Simulation summary

1. KZnSb (space group P63/mmc, No. 194), (11-20) surface plane, thickness t = 9.0 Å: HSE ionization potential 4.3 eV